Calculated properties

| Formula | System | Theory | Remark | Core-level In 3d binding-energy shift (relative to its element's mean in the defect-free film) [eV] |
|---|---|---|---|---|
| amorphous InGaZnO4 with a low mass density of 5.53 g cm⁻³ | In atom (with a share of the trapped electrons; neighbours O at 2.08, 2.12, 2.13 and 2.22 Å; nearest metal In at 2.88 Å; 3.37 Å from the defect) at interstitial H (charge -1; as a hydroxyl; nearest metals In at 2.5 Å, Ga at 2.5 Å, Ga at 2.6 Å, Zn at 2.6 Å and In at 3.1 Å) | LAK ΔSCF on r2SCAN geometries | not checked against measurements; a learned potential made the glass; metals trap two of the electrons, and in HSE06 such forms are almost never as stable as charge +1; includes a lasting rearrangement of the glass; without the cell's charged background, about 0.2 eV higher per unit of positive charge | -0.35 |